AsCoZr (space group R3m, No. 160), wavelength: 633, thickness: 10
functional: DFT-r2SCAN
reflectance at 633 nm: 48 %
plasmonic quality −ε1/ε2 at 633 nm: 0.00
lightness L*: 76
redness a*: -1
yellowness b*: 0.00
chroma C*: 1